First-principles data

| compound | system | theory | remark | result |
|---|---|---|---|---|
| Ti_6/SiO2(101) (α-cristobalite, 2.4 OSiMe3 nm⁻², 2.4 OH nm⁻²) | lowest form found, unreacted with the surface | DFT-PBEsol | the same calculation in r2SCAN+rVV10 missed its lab check; may include a change of the surface itself; an atom lies within the surface; includes the cost of raising sunken adatoms to the surface; a much lower form may have been missed; rests on an intact structure that is metastable against reacting with the surface; the flat form may be barely stable, or a saddle; the heaped form may be barely stable, or a saddle; the flat form isn't level | binding energy per atom relative to isolated adatoms (positive = bound) 2.50 eV |
| a 3-atom Al cluster on Mo(110), with half a layer of O in threefold hollows (2×1) | lowest form found, including any reaction with the surface | RPBE | the same calculation in r2SCAN+rVV10 missed its lab check; it reacts with the surface, and a lower structure may well be missing | binding energy per atom relative to isolated adatoms (positive = bound) 0.66 eV; excess energy per atom relative to the bulk metal -0.29 eV; energy released per atom on forming the adsorbed cluster from free gas-phase atoms (positive if exothermic) 3.44 eV |
| Re_5 cluster on the clean m-HfO2(-111) surface | lowest form found, unreacted with the surface | r2SCAN+rVV10 | this method missed its lab check; rests on an intact structure that is metastable against reacting with the surface | binding energy per atom relative to isolated adatoms (positive = bound) 3.03 eV; reaction energy for cluster(N) → cluster(N−1) + isolated adatom, all adsorbed 4.25 eV; splitting energy into 3-atom + 2-atom adsorbed clusters 5.05 eV |
| Bi_4 cluster on monolayer MoTe2 | lowest form found, unreacted with the surface | HSE06+D3(BJ)//r2SCAN+rVV10 | the same calculation in r2SCAN+rVV10 missed its lab check | binding energy per atom relative to isolated adatoms (positive = bound) 1.72 eV; energy released per atom on forming the adsorbed cluster from free gas-phase atoms (positive if exothermic) 2.40 eV; splitting energy into 2-atom + 2-atom adsorbed clusters 3.04 eV |
| 3-atom Ni cluster on bare C54-TiSi2(001) | lowest form found, including any reaction with the surface | r2SCAN+rVV10 | this method missed its lab check; may include a change of the surface itself; it reacts with the surface, and a lower structure may well be missing; the thin slab distorts; the surface is metastable, as it has a lower form | binding energy per atom relative to isolated adatoms (positive = bound) 0.26 eV; excess energy per atom relative to the bulk metal -0.93 eV; energy released per atom on forming the adsorbed cluster from free gas-phase atoms (positive if exothermic) 5.78 eV |
| 4-atom Ti cluster on the bare GaN(10-10) surface | lowest form found, unreacted with the surface | DFT-PBEsol | the same calculation in r2SCAN+rVV10 missed its lab check; the intact adatom is only metastable; rests on an intact structure that is metastable against reacting with the surface; the flat form isn't level | binding energy per atom relative to isolated adatoms (positive = bound) 0.15 eV; reaction energy for cluster(N) → cluster(N−1) + isolated adatom, all adsorbed 0.13 eV |
| 6-atom W cluster on bare hexagonal La2O3(0001) | lowest form found, unreacted with the surface | rev-vdW-DF2 | the same calculation in r2SCAN+rVV10 missed its lab check; rests on an intact structure that is metastable against reacting with the surface; the program warned about an electronic state | binding energy per atom relative to isolated adatoms (positive = bound) 3.08 eV; reaction energy for cluster(N) → cluster(N−1) + isolated adatom, all adsorbed 4.06 eV; excess energy per atom relative to the bulk metal 2.77 eV; energy released per atom on forming the adsorbed cluster from free gas-phase atoms (positive if exothermic) 5.96 eV; splitting energy into 4-atom + 2-atom adsorbed clusters 4.99 eV; splitting energy into 3-atom + 3-atom adsorbed clusters 4.96 eV |
| 5-atom Pd cluster on θ-TaN(0001) with a full layer of NH in the sites of the next N | lowest form found, unreacted with the surface | RPBE | the same calculation in r2SCAN+rVV10 missed its lab check; a lower flat form between the capping groups may have been missed; a cluster changed between flat and heaped in this method; an idealized termination | binding energy per atom relative to isolated adatoms (positive = bound) 1.21 eV; reaction energy for cluster(N) → cluster(N−1) + isolated adatom, all adsorbed 1.27 eV; energy released per atom on forming the adsorbed cluster from free gas-phase atoms (positive if exothermic) 1.55 eV |
| 4-atom Sb cluster on the bare RuAl(110) surface | lowest form found, unreacted with the surface | r2SCAN+rVV10 | this method missed its lab check; the program warned about an electronic state; the slab's magnetism may be an artefact | binding energy per atom relative to isolated adatoms (positive = bound) 0.02 eV; reaction energy for cluster(N) → cluster(N−1) + isolated adatom, all adsorbed 0.07 eV; energy released per atom on forming the adsorbed cluster from free gas-phase atoms (positive if exothermic) 4.36 eV; splitting energy into 2-atom + 2-atom adsorbed clusters 0.01 eV |
| cluster of 4 palladium atoms on adsorbate-free CoSi2(111) whose surface is a Si-Co-Si trilayer | lowest form found, unreacted with the surface | RPBE | the same calculation in r2SCAN+rVV10 missed its lab check | binding energy per atom relative to isolated adatoms (positive = bound) -0.37 eV; reaction energy for cluster(N) → cluster(N−1) + isolated adatom, all adsorbed 0.01 eV; energy released per atom on forming the adsorbed cluster from free gas-phase atoms (positive if exothermic) 3.77 eV |
| a 3-atom Sn cluster on 4H-SiC(0001), with one H on each top Si atom | lowest form found, unreacted with the surface | DFT-PBEsol | the same calculation in r2SCAN+rVV10 missed its lab check | binding energy per atom relative to isolated adatoms (positive = bound) 1.60 eV; reaction energy for cluster(N) → cluster(N−1) + isolated adatom, all adsorbed 2.74 eV |
| Sn_5 cluster on β-Si3N4(10-10) with 4.5 NH2 and 4.5 NH groups per nm² | lowest form found, unreacted with the surface | DFT-PBEsol | the same calculation in r2SCAN+rVV10 missed its lab check; may include a change of the surface itself | binding energy per atom relative to isolated adatoms (positive = bound) 1.60 eV; reaction energy for cluster(N) → cluster(N−1) + isolated adatom, all adsorbed 2.28 eV |
| Nb_4 cluster on monolayer WS2 | lowest form found, unreacted with the surface | HSE06+D3(BJ)//r2SCAN+rVV10 | the same calculation in r2SCAN+rVV10 missed its lab check; the intact adatom is only metastable | binding energy per atom relative to isolated adatoms (positive = bound) 1.88 eV |
| Mg_4 on a bare (110)-oriented rutile TiO2 substrate | lowest form found, unreacted with the surface | HSE06+D3(BJ)//r2SCAN+rVV10 | the same calculation in r2SCAN+rVV10 missed its lab check; the program warned about an electronic state; depends on the slab's thickness | binding energy per atom relative to isolated adatoms (positive = bound) 0.30 eV |
| a 4-atom Mn cluster on bare TaC(100) | lowest form found, unreacted with the surface | r2SCAN+rVV10 | this method missed its lab check | binding energy per atom relative to isolated adatoms (positive = bound) 0.77 eV; reaction energy for cluster(N) → cluster(N−1) + isolated adatom, all adsorbed 1.30 eV; energy released per atom on forming the adsorbed cluster from free gas-phase atoms (positive if exothermic) 2.95 eV; splitting energy into 2-atom + 2-atom adsorbed clusters 1.29 eV |
| Ir(111)-supported Zn2 cluster | lowest form found, unreacted with the surface | DFT-PBEsol | the same calculation in r2SCAN+rVV10 missed its lab check | binding energy per atom relative to isolated adatoms (positive = bound) 0.01 eV; reaction energy for cluster(N) → cluster(N−1) + isolated adatom, all adsorbed 0.02 eV; excess energy per atom relative to the bulk metal -0.36 eV; energy released per atom on forming the adsorbed cluster from free gas-phase atoms (positive if exothermic) 1.95 eV |
| a 3-atom Mg cluster on monolayer 1T-HfS2 | lowest form found, unreacted with the surface | rev-vdW-DF2 | the same calculation in r2SCAN+rVV10 missed its lab check | binding energy per atom relative to isolated adatoms (positive = bound) -0.14 eV; reaction energy for cluster(N) → cluster(N−1) + isolated adatom, all adsorbed -0.10 eV; excess energy per atom relative to the bulk metal 0.17 eV; energy released per atom on forming the adsorbed cluster from free gas-phase atoms (positive if exothermic) 1.20 eV |
| a 5-atom Mn cluster on Ru(0001), with a quarter layer of O in hcp hollows (2×2) | lowest form found, unreacted with the surface | RPBE | the same calculation in r2SCAN+rVV10 missed its lab check; a larger cell may hold a lower, longer shape; rests on an intact structure that is metastable against reacting with the surface; a cluster reacted with the surface in this method | binding energy per atom relative to isolated adatoms (positive = bound) 0.29 eV; reaction energy for cluster(N) → cluster(N−1) + isolated adatom, all adsorbed 0.22 eV; energy released per atom on forming the adsorbed cluster from free gas-phase atoms (positive if exothermic) 2.82 eV; splitting energy into 3-atom + 2-atom adsorbed clusters 0.27 eV |
| 2-atom W cluster on the bare InP(110) surface | lowest form found, including any reaction with the surface | r2SCAN+rVV10 | this method missed its lab check; an atom lies within the surface; the lowest form lies wholly beneath the top layer; it reacts with the surface, and a lower structure may well be missing | binding energy per atom relative to isolated adatoms (positive = bound) 0.52 eV; excess energy per atom relative to the bulk metal 2.43 eV |
| Re3 cluster adsorbed on the bare WC(0001) surface with W termination | lowest form found, unreacted with the surface | DFT-PBEsol | the same calculation in r2SCAN+rVV10 missed its lab check | binding energy per atom relative to isolated adatoms (positive = bound) 0.21 eV; reaction energy for cluster(N) → cluster(N−1) + isolated adatom, all adsorbed 0.64 eV; excess energy per atom relative to the bulk metal 1.50 eV; energy released per atom on forming the adsorbed cluster from free gas-phase atoms (positive if exothermic) 7.28 eV |
| 5-atom Zn cluster on TiN(111) capped by 1 ML O occupying the N sites of the following layer | lowest form found, unreacted with the surface | r2SCAN+rVV10 | this method missed its lab check; a larger cell may hold a lower, longer shape; an idealized termination | binding energy per atom relative to isolated adatoms (positive = bound) 0.80 eV; reaction energy for cluster(N) → cluster(N−1) + isolated adatom, all adsorbed 0.66 eV; excess energy per atom relative to the bulk metal 0.73 eV; energy released per atom on forming the adsorbed cluster from free gas-phase atoms (positive if exothermic) 0.96 eV; splitting energy into 3-atom + 2-atom adsorbed clusters 0.48 eV |
| a 3-atom W cluster on bare NiAl(110) | lowest form found, unreacted with the surface | RPBE | the same calculation in r2SCAN+rVV10 missed its lab check | binding energy per atom relative to isolated adatoms (positive = bound) 1.54 eV; reaction energy for cluster(N) → cluster(N−1) + isolated adatom, all adsorbed 2.82 eV; excess energy per atom relative to the bulk metal 2.38 eV; energy released per atom on forming the adsorbed cluster from free gas-phase atoms (positive if exothermic) 5.27 eV |
| Ag(111)-supported Ti6 cluster | lowest form found, unreacted with the surface | RPBE | the same calculation in r2SCAN+rVV10 missed its lab check; rests on an intact structure that is metastable against reacting with the surface | binding energy per atom relative to isolated adatoms (positive = bound) 1.32 eV; reaction energy for cluster(N) → cluster(N−1) + isolated adatom, all adsorbed 1.71 eV; excess energy per atom relative to the bulk metal 1.35 eV; energy released per atom on forming the adsorbed cluster from free gas-phase atoms (positive if exothermic) 3.47 eV; splitting energy into 4-atom + 2-atom adsorbed clusters 2.30 eV; splitting energy into 3-atom + 3-atom adsorbed clusters 1.81 eV |
| 2-atom Mg cluster on clean beta-phase Mo2N(001) | lowest form found, unreacted with the surface | RPBE | the same calculation in r2SCAN+rVV10 missed its lab check | binding energy per atom relative to isolated adatoms (positive = bound) 0.15 eV; reaction energy for cluster(N) → cluster(N−1) + isolated adatom, all adsorbed 0.31 eV; excess energy per atom relative to the bulk metal 0.03 eV; energy released per atom on forming the adsorbed cluster from free gas-phase atoms (positive if exothermic) 1.31 eV |